Calculated properties

[r²SCANh] Ga2SiS in I-42d: E_form = -0.35 eV atom⁻¹
[DFT (r2SCAN)] Ca₂ZrO₄(312̄) surface in C2/m: surface formation energy = 0.78 J/m2
[DFT (PBEsol)] WMoB(111) surface in Fmmm: surface formation energy = 3.46 J/m2
[DFT (r2SCAN)] MgNi₅B₂(121) surface in Immm, non-spin-polarized: surface formation energy = 2.03 J/m2
[DFT (r2SCAN)] Rh₂Au(011̄4) surface in P3̄m1: WF = 4.78 eV
[evGW0 from r²SCAN] Li₃AgS₂ in Ibam: minimum direct band gap (evGW0) = 3.80 eV
[DFT (PBEsol)] Ni₃InGa₂(202̄1) surface in P6/mmm, non-spin-polarized: WF = 4.52 eV
[hybrid DFT (HSE06)] LiNb₂O₅ in P1: computed VBM–CBM gap = 1.88 eV
[r²SCAN+rVV10] LiSc₄O₅ in I4/m: modulus of rigidity = 118 GPa, Young's modulus = 291 GPa
[hybrid DFT (HSE06)] ordered Ta₀.₅Nb₀.₅O₂ in C2/m: volume = 13.5 Å³/atom
[DFT (r2SCAN)] MnTi₂S₆ in C2/m: E_form = -1.24 eV atom⁻¹
[DFT (r2SCAN)] ScInO₃(213̄0) surface in P6₃cm: surface formation energy = 0.99 J/m2